DFT results

* amorphous SiBCN with 8 at.% H (Si28B24N54C8H10 model), one HF molecule: transition-state theory on r²SCAN+rVV10 (remark: not checked against measurements; the glass is a bond-switching model; for the intact gas, which may also react with the glass; may be too low, as a cell with no path isn't counted; uncertain by an order of magnitude or more; a real film may be far more permeable; in some cells the gas reacts beyond the saddle) median log10 gas permeability over 3 cells (mol·m⁻¹·s⁻¹·Pa⁻¹, dilute limit, 200 °C) -13.8, median log10 gas permeability over 3 cells (mol·m⁻¹·s⁻¹·Pa⁻¹, dilute limit, 400 °C) -14.1
* a rearranged form of bare monoclinic HfO2(001), after adsorbing 11.4 HBr per nm², 1.05 nm² cell: r²SCAN+rVV10 (remark: a rebuilt layer, which a real surface needn't reach; from a provisional projection) initial-state average ICOHP of the back bonds to O left unbroken, for surface Hf that gains 1 added Br neighbors -5.30 eV, mean ICOHP of remaining hafnium–oxygen back bonds after the modification at surface Hf attached to 1 added Br -4.58 eV
* InGaZnO4 (amorphous, quench rate = 3 K/ps), O atom (bonded to 1 In, 1 Ga and 2 Zn; 3.85 Å from the defect) at interstitial H (charge -1; as H on metal; nearest metals Zn at 1.6 Å, Ga at 2.0 Å, Zn at 2.2 Å, Zn at 2.8 Å and Ga at 2.9 Å): r2SCAN meta-GGA (remark: not checked against measurements; a learned potential made the glass; usually not the lowest form at this charge; without the cell's charged background, about 0.2 eV higher per unit of positive charge; with the core hole its sign may differ) initial-state O 1s core-level binding energy shift relative to the O average in the defect-free film 0.26 eV, initial-state O 1s core-level binding energy shift relative to the same atom in the defect-free structure -0.26 eV
* H replacing O in the Mo(110)/m-HfO2(010)/Mo(110) MIM stack, 1.8 Å from the terminating plane of the electrode at interface 1, local bonding 2 Hf + 2 Mo, density per area 9.4×10¹³ cm⁻²: LAK (remark: one site in one model; the defect moves or rebonds away from this site; not checked against measurements) ΔEf at the gate-electrode Fermi level, H2 and O2 molecules as references 3.93 eV
* single Ta dopant replacing a host atom 2.3 Å under the Pd(111) surface: RPBE on rescaled rev-vdW-DF2 geometries (remark: the same calculation in rev-vdW-DF2 missed its lab check on pure metals) Ta_Pd defect formation energy with chemical potentials from solid Ta and solid Pd -3.30 eV, energy of segregation from the corresponding site 4.5 Å deep to this site (negative if favorable) -0.27 eV
* θ-CuAl2 in I4/mcm, #140, Ag_Al defect: DFT (PBEsol) (remark: not checked against measurements) relaxation volume 0.9 Å3, strain derivative of the formation energy under tensile biaxial strain in the (001) plane -48 meV/%, strain coefficient of the formation energy for uniaxial stress along [100], tension positive -16 meV/%
* amorphous In2O3, O atom (bonded to 3 In; 3.91 Å from the defect) at interstitial H (charge +1; as a hydroxyl; nearest metals In at 2.5 Å, In at 2.5 Å, In at 2.6 Å, In at 2.7 Å and In at 2.8 Å): LAK on r²SCAN geometries (remark: such values missed their lab check; a learned potential made the glass) ¹⁷O NMR quadrupolar coupling parameter C_Q 4.88 MHz
* Si(110) surface with its remaining dangling bonds terminated by H, reaction CH3* + H* → CH4(g) (recombinative desorption) at two bonded surface atoms (Si-CH3 and Si-H), surface cell area 1.25 nm²: HSE06-D3(BJ)//r²SCAN+rVV10 with a ωB97M-V cluster correction (remark: r2SCAN+rVV10 missed its lab check on barriers) activation barrier from the start of the path 3.26 eV, reverse activation energy from the adsorbed products 1.40 eV